Task: estimate the LAK ΔSCF on r2SCAN geometries result for a hydroxyl's O at interstitial H (charge -1; with two electrons trapped on metals) in amorphous In-Ga-Zn-O (In:Ga:Zn = 3:2:1) (remark: a learned potential made the glass; some sites may ionize in a larger cell; some sites include a lasting rearrangement of the glass; most sites are probably less stable than at charge +1).
Answer: 1σ scatter in ΔE<sub>B</sub>(O 1s) over 8 sites 0.30 eV

Task: estimate the LAK ΔSCF on r2SCAN geometries result for the O atom (of those within 4 Å) whose 1s level changes most at an O vacancy holding one H (charge +1) in amorphous In-Ga-Zn-O (In:Ga:Zn = 5:1:3) (remark: not checked against measurements; a learned potential made the glass; some sites aren't minima in HSE06; some sites include a lasting rearrangement of the glass).
Answer: 1σ scatter in ΔE<sub>B</sub>(O 1s) over 12 sites 0.38 eV

Q: What does HSE06 ΔSCF on r2SCAN geometries give for the O atom (of those within 4 Å) whose 1s level changes most at an O vacancy holding one H (charge -1; with two electrons trapped on metals) in low-density a-InGaZnO<sub>4</sub> (ρ = 5.24 g/cm³) (remark: not checked against measurements; a learned potential made the glass; some sites may ionize in a larger cell; some sites include a lasting rearrangement of the glass; most sites are probably less stable than at charge +1)?
A: The 1σ scatter in ΔE<sub>B</sub>(O 1s) over 24 sites is 0.43 eV.

Task: estimate the HSE06 ΔSCF on r2SCAN geometries result for the O atom (of those within 4 Å) whose 1s level changes most at interstitial H (charge -1) in a-GaZnO (Ga:Zn = 5:1) (remark: not checked against measurements; a learned potential made the glass; some sites include a lasting rearrangement of the glass; most sites probably have a lower form).
Answer: 1σ scatter in ΔE<sub>B</sub>(O 1s) over 8 sites 0.25 eV

Q: What does r2SCAN ΔSCF give for a hydroxyl's O at interstitial H (charge +1) in amorphous In-Ga-Zn-O (In:Ga:Zn = 2:1:2) (remark: a learned potential made the glass; some sites aren't minima in HSE06; some sites include a lasting rearrangement of the glass)?
A: The 1σ scatter in ΔE<sub>B</sub>(O 1s) over 14 sites is 0.44 eV.

Task: estimate the r2SCAN ΔSCF result for the O atom (of those within 4 Å) whose 1s level changes most at an O vacancy holding one H (charge +1) in amorphous In-Ga-Zn oxide (In:Ga:Zn = 1:4:1) (remark: not checked against measurements; a learned potential made the glass; some sites include a lasting rearrangement of the glass).
Answer: 1σ scatter in ΔE<sub>B</sub>(O 1s) over 6 sites 0.43 eV

Task: estimate the r2SCAN ΔSCF result for the O atom (of those within 4 Å) whose 1s level changes most at an O vacancy holding one H (charge -1; with two electrons trapped on metals) in a-InGaO (In:Ga = 3:1) (remark: not checked against measurements; a learned potential made the glass; most sites may ionize in a larger cell; some sites include a lasting rearrangement of the glass; most sites are probably less stable than at charge +1).
Answer: 1σ scatter in ΔE<sub>B</sub>(O 1s) over 9 sites 0.43 eV

Task: estimate the LAK ΔSCF on r2SCAN geometries result for the O atom (of those within 4 Å) whose 1s level changes most at an O vacancy (charge +2) in a-InGaO (In:Ga = 1:5) (remark: not checked against measurements; a learned potential made the glass; some sites aren't minima in HSE06; some sites include a lasting rearrangement of the glass).
Answer: 1σ scatter in ΔE<sub>B</sub>(O 1s) over 8 sites 0.70 eV

Task: estimate the r2SCAN ΔSCF result for a hydroxyl's O at interstitial H (charge -1; with two electrons trapped on metals) in a-InZnO (In:Zn = 5:1) (remark: a learned potential made the glass; most sites may ionize in a larger cell; most sites include a lasting rearrangement of the glass; most sites are probably less stable than at charge +1).
Answer: 1σ scatter in ΔE<sub>B</sub>(O 1s) over 8 sites 0.39 eV

Task: estimate the LAK ΔSCF on r2SCAN geometries result for the O atom (of those within 4 Å) whose 1s level changes most at an O vacancy holding one H (charge +1) in amorphous In-Ga-Zn-O (In:Ga:Zn = 1:1:4) (remark: not checked against measurements; a learned potential made the glass; some sites include a lasting rearrangement of the glass).
Answer: 1σ scatter in ΔE<sub>B</sub>(O 1s) over 12 sites 0.42 eV

Task: estimate the HSE06 ΔSCF on r2SCAN geometries result for the O atom (of those within 4 Å) whose 1s level changes most at interstitial H (charge -1) in a-InGaO (In:Ga = 2:1) (remark: not checked against measurements; a learned potential made the glass; some sites include a lasting rearrangement of the glass; most sites probably have a lower form).
Answer: 1σ scatter in ΔE<sub>B</sub>(O 1s) over 8 sites 0.36 eV

Task: estimate the HSE06 ΔSCF on r2SCAN geometries result for a hydroxyl's O at interstitial H (charge +1) in amorphous In-Ga oxide (In:Ga = 1:2) (remark: a learned potential made the glass; some sites include a lasting rearrangement of the glass).
Answer: 1σ scatter in ΔE<sub>B</sub>(O 1s) over 8 sites 0.33 eV

Q: What does HSE06 ΔSCF on r2SCAN geometries give for the O atom (of those within 4 Å) whose 1s level changes most at an O vacancy holding one H (charge -1; with two electrons trapped on metals) in amorphous Ga-Zn oxide (Ga:Zn = 2:1) (remark: not checked against measurements; a learned potential made the glass; some sites include a lasting rearrangement of the glass; most sites are probably less stable than at charge +1)?
A: The 1σ scatter in ΔE<sub>B</sub>(O 1s) over 6 sites is 0.59 eV.

Task: estimate the r2SCAN ΔSCF result for the O atom (of those within 4 Å) whose 1s level changes most at an O vacancy holding one H (charge +1) in amorphous In-Ga-Zn-O (In:Ga:Zn = 2:3:1) (remark: not checked against measurements; a learned potential made the glass; some sites include a lasting rearrangement of the glass).
Answer: 1σ scatter in ΔE<sub>B</sub>(O 1s) over 6 sites 0.34 eV

Task: estimate the r2SCAN ΔSCF result for a hydroxyl's O at interstitial H (charge -1; with two electrons trapped on metals) in amorphous Ga-Zn oxide (Ga:Zn = 1:5) (remark: a learned potential made the glass; some sites may ionize in a larger cell; most sites include a lasting rearrangement of the glass; most sites are probably less stable than at charge +1).
Answer: 1σ scatter in ΔE<sub>B</sub>(O 1s) over 8 sites 0.52 eV

Task: estimate the r2SCAN ΔSCF result for a hydroxyl's O at interstitial H (charge +1) in amorphous In-Ga-Zn oxide (In:Ga:Zn = 4:2:3) (remark: a learned potential made the glass; some sites aren't minima in HSE06; some sites include a lasting rearrangement of the glass).
Answer: 1σ scatter in ΔE<sub>B</sub>(O 1s) over 23 sites 0.35 eV